Compound, Space group, System, Method, Remark, Theoretical band-gap energy [eV]
InAl5As3Sb3, P3m1, -, HISS, -, 1.45
rhombohedral F, "R-3m, No. 166", under an applied pressure of 4 GPa, LC-ωPBE, doubtful: the result may owe much to the strain of another method's geometry, 11.56
trigonal In2GaN2As, "P3m1, No. 156", +4.5% [1-100]/[11-20] shear strain, HSE06, -, 0.00
tetragonal Al3PSb2, "I-4m2, No. 119", "(001) biaxial strain, ε = -4.5%", B3PW91, -, 1.61